Simulation summary

the reactant complex of the gas-phase abstraction Hf(N(CH3)2)4 + H → Hf(CH3NCH2)(N(CH3)2)3 + H2, doublet; r2SCAN-D4//ωB97X-D3(BJ) (remark: not checked against measurements); H − H(separated reactants) at 298 K -57.2 kJ mol⁻¹
amorphous In-Ga-Zn-O (In:Ga:Zn = 2:1:3), O atom (neighbours Zn at 1.99 Å (which has 4 O), In at 2.17 Å (5 O), In at 2.17 Å (6 O), In at 2.22 Å (4 O); 2.69 Å from the defect) at an O vacancy holding one H (charge 0; as H on metal; the missing O was bonded to 3 In and 1 Zn; nearest metals In at 2.0 Å, In at 2.1 Å, Zn at 2.4 Å, Zn at 3.2 Å and Zn at 3.2 Å); DFT-r2SCAN (remark: a learned potential made the glass; it may ionize in a larger cell; this form is never the stable one in HSE06); s contribution to the local spin moment in the PAW sphere 0.010 electrons; α minus β p-electron population in the atom's PAW sphere 0.057 electrons
pristine Co(0001), surface Co atom (bonded to 2 H and 9 Co; 0.1 Å above the adsorbate-free surface's top heavy atom) beside reacted AsH3 (split into As (on Co) and 3 × H (on Co)), coverage = 1.19/nm2; RPBE ΔSCF on r2SCAN+rVV10 geometries (remark: its lab check passed, but had no case like this; other products may be lower; about the mean of a spin-split line); EB(Co 2p3/2) − EB(substrate Co 2p3/2) -0.09 eV
HfO2 in the orthorhombic Pbcn structure with 12.5% Ga and 12.5% Ta substitution on the cation sublattice, fully relaxed, single Hf24Ga4Ta4O64 SQS; r2SCAN+rVV10; effective coordination number (ECN) of Ga 5.6; d_mean(Ga), bond length 2.003 Å; effective coordination number (ECN) of Hf 5.8; d_mean(Hf), bond length 2.074 Å; effective coordination number (ECN) of Ta 5.7; d_mean(Ta), bond length 1.982 Å
Hf(OH)⁺ formation from gas-phase HfO(OH) (e⁻ + HfO(OH) → Hf(OH)⁺ + O + 2e⁻); B2GP-PLYP-D3(BJ)//ωB97X-D3(BJ) (remark: not checked against measurements); thermodynamic threshold (T = 0 K) 13.93 eV
amorphous In-Ga-Zn-O (In:Ga:Zn = 2:1:2), O atom (bonded to 1 In, 1 Ga and 1 Zn; 3.85 Å from the defect) at interstitial H (charge -1; as a hydroxyl; nearest metals Ga at 2.3 Å, In at 2.4 Å, Zn at 2.7 Å, In at 2.7 Å and Zn at 2.8 Å); LAK on r2SCAN geometries (remark: such values missed their lab check; a learned potential made the glass; it may ionize in a larger cell; metals trap two of the electrons, and in HSE06 such forms are almost never as stable as charge +1); C_Q (e²qQ/h) of ¹⁷O 4.40 MHz
amorphous InGaZnO4 (a-InGaZnO4), O atom (bonded to 1 In, 2 Ga and 1 Zn; 3.18 Å from the defect) at an O vacancy holding one H (charge -1; as H on metal; the missing O was bonded to 1 In and 3 Ga; nearest metals Ga at 2.0 Å, Ga at 2.2 Å, Ga at 2.5 Å, In at 2.5 Å and In at 2.9 Å); HSE06 on r2SCAN geometries (remark: such values missed their lab check; a learned potential made the glass; metals trap two of the electrons, and in HSE06 such forms are almost never as stable as charge +1); C_Q (e²qQ/h) of ¹⁷O -2.02 MHz
Mg_Cu substitutional defect at the Σ5 (310)[001] symmetric tilt GB in CuAl2 (θ), one impurity atom per 0.91 nm²; DFT-r2SCAN (remark: not checked against measurements); effect of solute on work of separation, per solute atom, Rice-Wang (positive = cohesion-enhancing, negative = embrittling), ground-state solute site on either fracture surface -1.62 eV; change in ideal work of separation per area, solute in its most stable free-surface site on either side -0.28 J/m2; surface segregation energy from a substitutional site in bulk CuAl2, solute at its most stable site on either fracture surface (negative if bound) -1.89 eV
pristine Rh(111), C atom (bonded to 2 H and 2 C; one of 2 alike) of intact adsorbed Ru(EtCp)2, coverage = 1.01/nm2; PBEsol ΔSCF on r2SCAN+rVV10 geometries (remark: its lab check passed, but had no case like this; partly dissociated, with a bond stretched by over 18%); EB(C 1s) (EF = 0, calibrated to one experimental line) 284.91 eV
amorphous In-Ga-O with In:Ga = 3:1, O atom (bonded to 3 In and 1 Ga; 2.72 Å from the defect) at an O vacancy holding one H (charge -1; as H on metal; the missing O was bonded to 3 In and 1 Ga; nearest metals In at 2.0 Å, Ga at 2.1 Å, In at 2.5 Å, In at 3.3 Å and In at 3.6 Å); LAK on r2SCAN geometries (remark: such values missed their lab check; a learned potential made the glass; it may ionize in a larger cell; metals trap two of the electrons, and in HSE06 such forms are almost never as stable as charge +1; includes a lasting rearrangement of the glass); C_Q (e²qQ/h) of ¹⁷O -2.65 MHz
bare Cu(111) surface, bis(ethylcyclopentadienyl)ruthenium adsorbed on a full inhibitor layer of benzenethiol (bound by PhSH → C6H5S* + ½ H2; 5.4 per nm²), lateral cell area: 1.48 nm²; transition-state theory on r2SCAN+rVV10 (remark: not checked against measurements; with estimated vibrations); 150 °C rate constant for desorption as the intact molecule, as log10(k/s⁻¹) 12.3
interstitial H in amorphous In-Ga-Zn oxide (In:Ga:Zn = 4:2:3), 168-atom sample no. 3; DFT-r2SCAN (remark: a learned potential made the glass; not checked against measurements; the RPA puts such levels lower in energy); +1/-1 charge-state transition level measured downward from the CBM (each charge at its preferred site, non-hydride configurations excluded at -1) -0.78 eV; CTL (+1/-1) depth from the CBM, most stable site at each charge -0.54 eV
Mg in place of one Ni atom 2.1 Å below the Al/Ni-terminated NiAl(110) surface; r2SCAN+rVV10 on rescaled rev-vdW-DF2 geometries (remark: the same calculation in rev-vdW-DF2 missed its lab check on pure metals); substitution energy ΔE_sub (Mg source: solid Mg, Ni sink: bulk ferromagnetic Ni) 1.87 eV; solute segregation energy (zero at the corresponding site 4.2 Å deep, negative where this site is more stable) -0.31 eV
α-aluminum(III) oxide, missing O atom paired with a missing O atom (V_O–V_O), charge +1, spin 1/2, about Ci symmetry, nucleus: O with 4 Al at 1.83 to 2.01 Å, 3.57 Å from the atom with the most spin, mean of 2 alike; DFT-HSE06; ¹⁷O isotropic hyperfine coupling constant -7.85 MHz; ¹⁷O dipolar hyperfine coupling T (A∥ = a_iso + 2T) -1.63 MHz; ¹⁷O quadrupole coupling constant 2.27 MHz; η_EFG 0.59; Voronoi atomic spin population ρ 0.016 electrons; atomic s spin population ρs (PAW sphere) 0.001 electrons
Cl-covered Si(001)-(2×1) whose reaction site has one C atom directly underneath, reaction H2(g) + Cl* → H* + HCl(g) (exchange with a surface group; the two bonds swap partners) at a surface Si atom, 2.36 nm² slab cell; r2SCAN+rVV10; zero-point energy correction to the activation energy from the adsorbed state 0.05 eV; ZPE correction to the transition state energy, referenced to the separated reactants 0.09 eV; change in zero-point energy on adsorption, before reaction 0.03 eV; difference in zero-point energy between the separated products and the separated reactants (products minus reactants) 0.09 eV
bare Ru(0001) surface, dicarbonyl(cyclopentadienyl)(ethyl)ruthenium adsorbed on a full inhibitor layer of acetylacetone (enol) (bound by Hacac → C5H7O2* + ½ H2; 2.5 per nm²), lateral cell area: 1.57 nm²; r2SCAN+rVV10; d_min(H_molecule–O_inhibitor) 2.54 Å; Ru height of the precursor above the pristine layer's top heavy atom 0.4 Å; q_Bader of the adsorbed molecule -0.01 e